First-principles data

CaMg5P4 in #164 by HSE06 → cell volume per atom 20.4 Å³ per atom
Sr2PbSnO in P4/mmm by r²SCAN → E_form -1.33 eV per atom
MgGa2 (0001) in #194, 13.6 Å thick by mBEEF → work function Φ 4.63 eV
Y3Au2Ag in #123 by r²SCAN → unit-cell parameter a 3.600 Å, lattice parameter c 10.78 Å
ordered LaAl0.5In0.5O in #99 by r²SCAN → calculated electronic band gap 0.00 eV
MgPd3Cu2 in #164 by PET-MAD-S 1.6 (machine-learned potential) → second-order elastic constant C44 37.06 GPa, polycrystalline Poisson's ratio ν (Hill average) 0.350, polycrystalline longitudinal sound velocity 4.375 km s⁻¹, transverse acoustic velocity vT in polycrystalline form 2.101 km s⁻¹, Debye temperature from elastic constants 292.1 K
ZrIrPtZn (100) in #119, 8.2 Å thick by MGGAC → DOS near EF (about ±0.2 eV) 0.604 states/eV per atom
CaPd4In2Sn in R-3m by MVS → DOS near EF (about ±0.4 eV) 0.320 states/eV per atom